Calculations on ordered Sr0.5Ca0.5ZrO3 (No. 123) with PBE (remark: doubtful: it includes the strain energy of another functional's geometry) yield an enthalpy of formation of -3.20 eV/atom.